First-principles data

[HSE06 hybrid DFT] GaInCdTe₄ in I4̄: calculated smallest direct gap = 1.777 eV, hole mass (harmonic mean over directions) = 0.267 m_e
[optB86b-vdW] IrAsTe in Pmn2₁, -1% biaxial strain parallel to (100): energy relative to the unstrained cell = 3.169 meV/atom, mean in-plane stress, positive in tension = -2.511 GPa